DFT results

## diamond cubic silicon, Ge_{Si}-N_{Si} associate, charge 0, spin 1/2, about C3v symmetry, nucleus: Si with 4 Si at 2.35 to 2.36 Å, 7.6 Å from the atom with the most spin, mean of 3 alike
r2SCAN on HSE06 geometries results
remark: sensitive to the k-mesh; the isotropic part lacks core polarization
isotropic part of the ²⁹Si hyperfine tensor: -7.43 MHz
A_dip(²⁹Si) (A∥ = A_iso + 2A_dip): -0.83 MHz

## low quartz (silicon dioxide), Ag_{Si} defect, charge -2, spin 1/2, about C2 symmetry, nucleus: Si with 4 O at 1.56 to 1.65 Å, 3.16 Å from the atom with the most spin, mean of 2 alike
DD-PBE0 on HSE06 geometries results
remark: the isotropic part lacks core polarization
isotropic part of the ²⁹Si hyperfine tensor: 3.23 MHz
A_dip(²⁹Si) (A∥ = A_iso + 2A_dip): -0.96 MHz